{"compound": "rhombohedral ordered ZnS0.5Te0.5", "space_group": "No. 160", "system": "+3% equibiaxial strain in (10-10), other strain components zero", "method": "DFT (r2SCAN)", "calculated minimum direct energy gap [eV]": 0.552}